First-principles data

La substituting for Sr in Sr2CoNbO6 [Fm-3m] (1 in 8) was studied in BLYP, where its net spin moment of the cell equals 1 μB and its largest spin moment on one atom equals 0.258 μB.
Vanadium replacing bismuth in rhombohedral AlBiO₃ [R3c, no. 161] (1 in 8) was studied in PBEsol, where its net spin moment of the cell equals 2 μB and its largest spin moment on one atom equals 1.622 μB.
Neutral antisite zinc on the iridium sublattice (ZnIr) in rhombohedral IrZnF₆ [R3̄, no. 148] (32-atom cell) was studied in r2SCAN, where its net spin moment of the cell equals 5 μB and its largest spin moment on one atom equals 0.858 μB.
Zinc replacing antimony (ZnSb) in stibioclaudetite (SbAsO₃) [P2₁/c, no. 14] (1 in 8) was studied in r²SCAN+rVV10, where its net spin moment of the cell equals 1 μB and its largest spin moment on one atom equals 0.149 μB.
Within PBEsol, Ta substituting for Ti (site 1 of 2) in Ti3GeO8 [P-4m2] (1 in 12) (remark: doubtful: the k-mesh, or the interpolation on it, may be too coarse) is found to have a net spin moment of the cell of 0.323 μB and a largest spin moment on one atom of 0.035 μB.
In substituting for Cr in L12 CrPt3 [Pm-3m] (1 in 8) was studied in HSE06 (remark: doubtful), where its net spin moment of the cell equals 22.6 μB.
Silver replacing silicon (AgSi) (site 2 of 3) in orthorhombic BaSi₂ [Pnma, no. 62] (1 in 16) was studied in MS1, where its net spin moment of the cell equals 0.999 μB and its largest spin moment on one atom equals 0.074 μB.
Within HISS, a neutral Cl vacancy in CsScCdCl6 [P312] (27-atom cell) is found to have a net spin moment of the cell of 1 μB.
Within PBEsol, indium replacing tin (InSn) in monoclinic SnH₂F₂ [P2₁, no. 4] (1 in 6) is found to have a net spin moment of the cell of 1 μB.
Within TASK, a neutral vacancy on the bismuth sublattice (VBi) in tetragonal BiBa₂KO [P4/mmm, no. 123] (40-atom cell) (remark: doubtful: the moment doesn't fit the electron count, so bands are partly filled on this k-mesh) is found to have a net spin moment of the cell of 0.743 μB and a largest spin moment on one atom of 0.018 μB.
Al substituting for Cu in CuCNS [P63mc] (1 in 18) was studied in AM05, where its net spin moment of the cell equals 2 μB and its largest spin moment on one atom equals 0.279 μB.
Within r²SCAN+D3(BJ)-ATM, nitrogen replacing oxygen (NO) (next to 3 Ga) in monoclinic Ga₂InScO₆ [Cm, no. 8] (1 in 18) is found to have a net spin moment of the cell of 1 μB and a largest spin moment on one atom of 0.732 μB.